Calculated properties

Ge1 S1 Se1 (space group No. 14) by G0W0 with the Bethe-Salpeter equation (from r2SCAN) → lowest direct excitonic transition energy from G₀W₀ and the Bethe–Salpeter equation 2.97 eV, calculated excitonic binding energy entering the optical bandgap 0.64 eV